DFT results

r2SCAN with HSE06 band edges gives an Al-site vacancy (V_Al) in TiFeRhAl in F-43m (at the allowed chemical potentials that minimize its formation energy) (remark: further charges may be stable) a formation energy (E_F = E_g/2) of 3.24 eV.
r2SCAN+rVV10 with HSE06 band edges gives a Sb-on-Te substitution (Sb_Te) in yttrium sesquitelluride (Y2Te3) in R-3m (Wyckoff 3a (0, 0, 0), at the chemical potential limit that most favors the defect) a formation energy (E_F = E_g/2) of 0.75 eV.